First-principles data

At the r2SCAN level, tungsten(VI) sulfide (P4/nmm) (remark: without LO-TO splitting) shows a top optical phonon of 541 cm-1. At the PBE level, PtAg3 (Pm-3m) ((001) biaxial strain, ε = +2.25%) (remark: without LO-TO splitting) shows a top optical phonon of 172 cm-1. At the PET-OMat-S (machine-learned potential) level, scandium orthotantalate (I4_1md) (remark: without LO-TO splitting) shows a top optical phonon of 812 cm-1. At the MACE-MPA-0 (machine-learned potential) level, beta-TaRu (remark: without LO-TO splitting) shows a top optical phonon of 113 cm-1. At the PBE+D3(BJ) level, ReSSe (P-3m1) (remark: without LO-TO splitting) shows a top optical phonon of 378 cm-1. According to PBE, RbTl2Bi (Fm-3m) (lattice fixed to that of KTl2Bi) (remark: without LO-TO splitting) has a top optical phonon of 95 cm-1. At the PBEsol level, L12 PaIr3 (remark: without LO-TO splitting) shows a top optical phonon of 173 cm-1. According to revPBE, Li2CdPb (Fm-3m) (lattice fixed to that of Li2MgPb) (remark: without LO-TO splitting) has a top optical phonon of 266 cm-1. According to PET-MAD-S 1.6 (machine-learned potential), NaAgO (F-43m) ((001) biaxial strain, ε = -1%) (remark: without LO-TO splitting) has a top optical phonon of 256 cm-1. According to PET-OMat-S (machine-learned potential), CoNi4Pd5 (P-6m2) (remark: without LO-TO splitting) has a top optical phonon of 246 cm-1. At the r2SCAN level, Al3AsBi2 (P3m1) (lattice fixed to that of Al3AsSb2) (remark: without LO-TO splitting) shows a top optical phonon of 374 cm-1. At the CHGNet 0.3.0 (machine-learned potential) level, titanium orthosilicate (Cmmm) (remark: without LO-TO splitting) shows a top optical phonon of 853 cm-1.